| Compound | Symmetry | Case | Functional | Remark | Result |
|---|---|---|---|---|---|
| PoBiBr | P3m1, trigonal | 2D slab, 1 layer | r2SCAN+D3(BJ) | - | electron effective mass 0.14 m₀ |
| Ga4InPSb4 | R3m, rhombohedral | - | r2SCAN+SOC | - | density of electronic states g(E) within roughly 0.2 eV on either side of the Fermi level 0.034 states/eV per atom |
| Zn4FeZr | F-43m, cubic | Cr replacing Fe, 1 in 4 | r²SCAN | - | substitution energy -2.00 eV |
| Ca2MgRuO6 | C2/m | Sr substituting for Mg, 1 in 4 | r2SCAN+rVV10 | doubtful: it includes the strain energy of another functional's geometry | substitution energy 1.64 eV |
| BaB6 | Pm-3m, cubic | neutral native B interstitial, 28-atom cell, B-rich | GGA-PBEsol | - | energy of formation 3.63 eV |
| scheelite-type MoBaO4 | I4_1/a, tetragonal | Ni replacing Mo, 1 in 4 | GGA-PBEsol | - | computed highest occupied to lowest unoccupied eigenvalue gap 0.226 eV |
| Al3AgAs2Te2 | P-4m2, tetragonal | - | GGA-PBEsol | - | V/N 26.2 Å3/atom |
| Al7Ta6 | - | thin (10-11)-oriented layer, about 13 Å thick, with Ge for the outermost Al | HISS | - | computed bandgap 0.00 eV |
| InGaAlSb3 | Pm | neutral In-on-Ga antisite (site 1 of 2), 48-atom cell, from the pure elements | DFT-LDA | doubtful: it includes the strain energy of another functional's geometry | energy of formation -0.07 eV |
| Ni2As | Fm-3m, cubic | - | r2SCAN+rVV10 | - | density of electronic states g(E) within roughly 0.4 eV on either side of the Fermi level 0.786 states/eV per atom |
| PdRh8(110) surface | I4/mmm, tetragonal | 11.4 Å film | WC | - | work function 5.03 eV |
| Sc2NS | P6_3/mmc, hexagonal | - | HSE | - | computed bandgap 0.00 eV |
| Hf8C3N2 | C2/m, monoclinic | neutral Hf monovacancy (next to 2 C and 1 N), 26-atom cell, from the pure elements | optB88-vdW | doubtful: it includes the strain energy of another functional's geometry | energy of formation 3.73 eV |
| SnSi4C3Ge2 | P3m1 | - | r²SCAN | - | lattice constant a 3.484 angstrom; cell parameter along the c axis 14.69 angstrom |
| Mo5Ta2 | R-3m, rhombohedral | - | MS-PBEl | - | density of electronic states g(E) within roughly 0.4 eV on either side of the Fermi level 0.477 states/eV per atom |
| In4PdY5(101) surface | P4/mmm, tetragonal | 10.3 Å film | GGA-PBEsol | - | work function 3.59 eV |